Simulation summary

According to LDA, Heusler HfPd<sub>2</sub>Sn (Fm-3m) (biaxially strained by +1.6% in the (001) plane, cell otherwise fixed) has a density of states within about 0.2 eV of the Fermi level of 0.408 states/eV per atom, a mean Fermi velocity of 5.228 10⁵ m/s, an energy relative to the unstrained cell of 8.893 meV/atom and a mean in-plane stress, positive in tension of 5.221 GPa. According to PBEsol, the calcium gold antimonide CaAuSb (P6<sub>3</sub>mc) (-2.4% [1-100] uniaxial strain) has a density of states within about 0.2 eV of the Fermi level of 0.062 states/eV per atom, an energy relative to the unstrained cell of 4.005 meV/atom and a uniaxial stress, positive in tension of -2.269 GPa. At the r2SCAN level, intermetallic HfPdCuIn (F-43m) shows a density of states within about 0.2 eV of the Fermi level of 0.359 states/eV per atom, a mean Fermi velocity of 5.444 10⁵ m/s, a shear modulus (Hill average) of 43.89 GPa, a Young's modulus (Hill average) of 120.1 GPa, an elastic constant C11 of 175.6 GPa and an elastic constant C12 of 139.5 GPa. At the LAK level, Pd3Se2 (R32) shows a density of states within about 0.2 eV of the Fermi level of 0.373 states/eV per atom.